[LAK on r²SCAN geometries] low-density amorphous InGaZnO₄ (5.24 g/cm³), H atom (neighbours Ga at 1.64 Å (which has 3 O), Ga at 1.84 Å (3 O); nearest O at 2.67 and 2.81 Å) at an O vacancy holding one H (charge -1; as H on metal; the missing O was bonded to 2 Ga and 1 Zn; nearest metals Ga at 1.8 Å, Ga at 1.9 Å, Zn at 2.4 Å, Zn at 3.1 Å and Zn at 3.3 Å) (remark: such values missed their lab check, which had only other elements; a learned potential made the glass; metals trap two of the electrons, and in HSE06 such forms are almost never as stable as charge +1): ²H QCC (C_Q) = 0.064 MHz, EFG asymmetry parameter η = 0.37